1. MnAu2Al (P4/mmm), neutral Mn vacancy, 32-atom cell: r2SCAN (remark: not the ground state) density of states within about 0.4 eV of the Fermi level 0.387 states/eV per atom, spin polarisation near the Fermi level -25.06 %, net spin moment of the cell 29.86 μB, largest spin moment on one atom 4.307 μB
2. TiCr2 (Fd-3m, cubic), substitutional Cd impurity at the Cr site, 1-in-16 replacement: SOGGA11 density of states within about 0.4 eV of the Fermi level 0.875 states/eV per atom
3. W2Mo2NbCrC6 (Cm): MS-B86bl density of states within about 0.4 eV of the Fermi level 0.340 states/eV per atom, energy of mixing from WMoCrC3 and WMoNbC3 in the Amm2 structure 0.771 meV/atom
4. ScFe2Pt9 (P4/mmm, tetragonal), neutral Pt vacancy (site 1 of 4), 24 atoms per supercell: r2SCAN (remark: not the ground state) density of states within about 0.4 eV of the Fermi level 0.703 states/eV per atom, spin polarisation near the Fermi level -13.20 %, net spin moment of the cell 19.16 μB, largest spin moment on one atom 3.611 μB
5. WTiMo2Se8 (Cm), Sb substituting for Se (site 4 of 8), 1 in 16: rVV10 density of states within about 0.4 eV of the Fermi level 0.379 states/eV per atom
6. TaNi7 (P-6m2, hexagonal): HSE06 density of states within about 0.4 eV of the Fermi level 0.732 states/eV per atom
7. L10 AuCu, substitutional Ca impurity at the Cu site, 1-in-16 replacement: r2SCAN+SOC density of states within about 0.4 eV of the Fermi level 0.306 states/eV per atom
8. Ti2W (P-3m1, trigonal): HSE12s density of states within about 0.4 eV of the Fermi level 1.112 states/eV per atom